DFT results

With PBEsol, we obtain for AgBiO2 (space group C2/m, monoclinic) a V/N of 17.9 Å^3/atom.